Calculated properties

formula	symmetry	case	theory	remark	result
fcc Pt	-	V(Pt)^0 center, simulation box of 27 atoms	PBEsol	-	density of states within about 0.4 eV of the Fermi level 1.386 states/eV per atom
orthorhombic potassium lanthanum titanium oxide (KLaTi2O6)	Pmm2	P(O) center (site 4 of 4), 1-in-24 replacement	PBEsol	-	substitution energy 8.03 eV
Y4Sc2InGaN8	Cm	-	PBE	-	mean electron effective mass 0.32 electron masses
rhombohedral GeBiSbTe4	R3m	2D sheet, 1 layer thick	optB88-vdW	doubtful	ionization potential 4.90 eV
trigonal In2AsSb	P3m1	In(Sb)^0 center, (0001) biaxial strain ε = +1%, 36-atom cell, relative to the pure elements	revPBE	doubtful: it includes the strain energy of another functional's geometry	formation energy 1.30 eV
ferroelectric TaLiO3	R3c	W(Ta) center, 1-in-8 replacement	LDA	doubtful	net spin moment of the cell 0.323 μB; largest spin moment on one atom 0.156 μB
GeSSe	-	sheet	PBEsol	-	lattice constant a 3.483 Å; height between the outermost atoms 2.895 Å
Ge10SiCP12	-	2D sheet	PBEsol	-	energy of mixing from Ge5SiP6 and Ge5CP6 as such sheets -7.080 meV/atom
SnSTe	-	sheet	r²SCAN+D3(BJ)	-	work function 5.30 eV
RhPb2	I4/mcm	(101) surface, 8.8 Å film	r2SCAN	-	work function 4.04 eV
orthorhombic niobium tungsten sulfide (NbWS4)	Pmma	2D sheet, 2-layer stack	r²SCAN+D3(BJ)	-	work function 6.08 eV
cubic BaCl2	-	(111)-oriented surface, film 12.5 angstroms in thickness	r2SCAN	-	electron affinity 1.34 eV